Calculated properties

tetragonal KNa3Te2 (P-4m2, no. 115)
functional: SCAN
energy relative to the composition-weighted average of K2Te and Na2Te in their Fm-3m forms: 34.40 meV atom⁻¹